With r2SCAN, we obtain for the (001) surface of Ti2Pt3 (Cmcm) a specific surface energy of 1.66 J/m². Calculations on H_i in SrMgPd (Pnma) with r2SCAN yield a H–host binding energy for a single guest atom of 0.24 eV, a partial atomic volume of a single added H atom of 6.9 Å^3 and a M_tot(host cell + one H atom) − M_tot(host cell) of 0.00 μB. Calculations on Li7W5O16 (Cm) with r2SCAN (remark: the magnetic order is undecided) yield a total magnetic moment per atom of 0.04 Bohr magnetons per atom. With r2SCAN, we obtain for interstitial O in Hf8C4N (R-3m) an O–host binding energy for a single guest atom of 6.14 eV, a partial atomic volume of a single added O atom of -0.8 Å^3 and a M_tot(host cell + one O atom) − M_tot(host cell) of 0.00 μB. Calculations on FeRh5Ga4 (R-3m) with r2SCAN yield a modulus of elasticity in shear of 85 GPa and an elastic modulus (E) of 226 GPa. Calculations on As on Te's site in CdZn4Te5 (P3m1) with r2SCAN+rVV10, against HSE06's band edges yield an acceptor charge transition level referenced to the VBM of 0.51 eV and an energy separation between the deepest defect level and the nearest band edge of 0.51 eV. Calculations on Cu2HgO4 (I41/a) with r2SCAN+U yield a mean atomic volume of 11.1 Å³ per atom. Calculations on Sc2SiTe (R-3m) with r2SCAN yield a mass density of 4.40 g/cc, a formation energy ΔEcp relative to the most competing phases of 45 meV per atom, a cohesive energy Ec of 4.81 eV atom⁻¹ and a total DOS at the Fermi energy of 0.15 per eV per atom. With HSE06, we obtain for Cu3Mn(IO3)6 (P-1) a calculated E_gap of 0.00 eV. With r2SCAN, we obtain for the (0001) surface of Li2CuAl2 (R-3m) a specific surface energy of 0.72 J/m². Calculations on Ba2SiS4 (Pnma) with r2SCAN yield a m*_DOS,e of 1.38 mₑ, a DOS effective mass md* for holes of 3.93 mₑ, a minimum energy separation to the next conduction band for states near the CBM of 0.02 eV, a minimum directional electron effective mass of 0.41 mₑ, a m*e along the heaviest axis of 3.02 mₑ and an energy separation between the CBM and the opposite-spin conduction band edge of 0.00 eV. With r2SCAN, we obtain for a MgNiAl4(011) slab (Pmma) (NM calculation) a specific surface energy of 1.12 J/m². Calculations on a CsCl-type HfOs(210) slab with r2SCAN yield a vacuum work function of 3.99 eV. With r2SCAN with independent particles and HSE06's gap, where absorption reaches 1 per μm, we obtain for ordered InAs0.25P0.75 (Amm2) (gap: HSE06, wavelength: 589, thickness: 500) an absorption onset (α = 1 μm⁻¹) of 1.12 eV. With r2SCAN+rVV10, we obtain for Sc5W2C7 (Cmmm) a mass density of 6.43 g/cc, a formation energy ΔEcp relative to the most competing phases of -40 meV per atom, a cohesive energy Ec of 7.15 eV atom⁻¹ and a total DOS at the Fermi energy of 0.20 per eV per atom. Calculations on scheelite-type LiLuF4 with HSE06 yield a total magnetic moment per atom of 0.00 Bohr magnetons per atom. With the study of doping limits (r2SCAN, against HSE06's band edges), we obtain for La3In5O12 (Ia-3d) a Fermi-level limit for hole doping, measured upward from the top of the valence band of 1.05 eV. With the study of a defect (r2SCAN, against HSE06's band edges), we obtain for interstitial H in Cu2GaAlS4 (I-4) a defect formation energy at mid-gap under the most favorable growth conditions of 2.19 eV. With DD-r2SCANH with spin-orbit coupling, we obtain for Na2CuP (Cmcm) an energy by which the lowest direct gap exceeds the band gap with the DD-r2SCANH functional of 0.19 eV. Calculations on Li2SrMg10 (Fmmm) with r2SCAN yield a formation energy per atom of -0.04 eV atom⁻¹. With r2SCAN, we obtain for TlDyTe4 (P4/nbm) (remark: 4f moments left out) a total magnetic moment per atom of 0.00 Bohr magnetons per atom. With r2SCAN+rVV10, we obtain for BaCu2O2 (I41/amd) a calculated E_gap of 1.58 eV. With r2SCAN+rVV10, we obtain for Vac_Ti^{0} in PbTiO4 (P4/n) (Ti-rich growth conditions) a formation energy E_f of 12.80 eV. With r2SCAN, we obtain for a Dy2Au3Ga5(010) slab (Cmc21) a vacuum work function of 4.49 eV.